formula, case, theory, remark, k∥-conserving fraction of electron reflection, fraction of electron reflection that is interband
hcp Ru(0001) roughened by a half-monolayer strip of its own atoms between two straight steps, "steps about 14.1 Å apart, 76 Å² surface cell", r2SCAN, not checked against measurements, 0.31, 0.34